DFT results

r2SCAN gives the Ag_i defect in alpha-quartz SiO2 (No. 154) a Bader charge of the Ag atom (defect charge +2) of 1.07 e, a Bader charge of the Ag atom (defect charge +1) of 0.70 e and a Bader charge of the Ag atom (defect charge -1) of -0.15 e.

PBE0-D3(BJ) gives the gas-phase reaction AsMe2(NMe2) → AsMe2 + NMe2 a As-N distance to the leaving ligand in the reactant of 1.858 Å, a total Wiberg-Mayer bond order to the leaving ligand of 0.89, a relaxed force constant of the bond that breaks of 274 N/m, a Bader charge on the leaving ligand in the reactant of -0.49 e and an electronic dissociation energy to unrelaxed fragments of 243 kJ/mol.

r2SCAN-D4//ωB97X-D3(BJ) gives the gas-phase dissociative electron attachment e⁻ + MoCpCl(CO)2 → MoCpCl(CO)⁻ + CO (remark: not checked against measurements; a ground state's spin is unsure) a thermochemical threshold energy at 0 K of 0.23 eV.

PBEsol predicts that polar o-HfO2 with 12.5% of the cations replaced by Er and 3.12% of the O sites left vacant as compensation (fully relaxed Hf28Er4O62 supercell, one special quasi-random structure) (remark: not checked against measurements) has a lattice constant a of 5.237 Å, a lattice constant b of 5.052 Å and a lattice constant c of 5.101 Å.

r2SCAN+rVV10 gives the reaction O-H* + MoO2Cl2 → O-MoO2Cl* + HCl at a full inhibitor layer of bis(dimethylamino)dimethylsilane (bound by SiMe2(NMe2)2 + H* → SiC4H12N* + C2H7N; 2.0 per nm²), less one molecule per cell, on amorphous TiO2 with 4.1 OH per nm² (1.46 nm² cell) (remark: one patch of a glass that a learned potential made) a Bader charge of the reacting O atom at the transition state of -1.19 e, a Bader charge of the reacting H atom at the transition state of 0.54 e, a Bader charge of the reacting Mo atom at the transition state of 2.56 e and a Bader charge of the reacting Cl atom at the transition state of -0.62 e.

LAK on r2SCAN geometries gives an O atom (bonded to 2 In and 2 Ga at 1.83 to 2.17 Å) in amorphous In-Ga-O with In:Ga = 1:1 (defect-free, melt-quenched sample 2) (remark: such values missed their lab check; a learned potential made the glass) a quadrupole coupling C_Q of ¹⁷O of 2.16 MHz.

PBEsol gives the coincidence interface of Al(111) with Al-terminated α-Al2O3(0001) (near-coincidence 3:1 cell, rotated through 30°, Al2O3 layer under 2.8% and 2.8% in-plane strain) (remark: the same calculation in r2SCAN missed its lab check; an idealized interface) a work of adhesion of 0.96 J/m² and a work of separation (each face keeping its interfacial atoms) of 1.56 J/m².

HSE06 gives a nearest-neighbor H_i–B_Si pair in sinoite (Si2N2O) (charge -1, spin 1/2, about C1 symmetry, nucleus: N with 3 Si at 1.72 Å, 2.63 Å from the atom with the most spin) (remark: this charge is never the stable one) a net p spin on the atom (in its PAW sphere) of 0.017 electrons.